## Sb(N3)Cl4 (P21/c), (110) surface
r2SCAN+rVV10 results
surface energy: 0.12 J/m2

## Ti6ON2 (P42/mnm), (111) surface
r2SCAN results
surface energy: 2.47 J/m2

## BaSrCoN2 (C2/m), (100) surface
r2SCAN results
surface energy: 0.48 J/m2

## ordered Hg$_{0.5}$Cd$_{0.5}$BeS$_{2}$ (I$\bar{4}$2m), (102) face
r2SCAN+rVV10 results
surface energy: 0.52 J/m2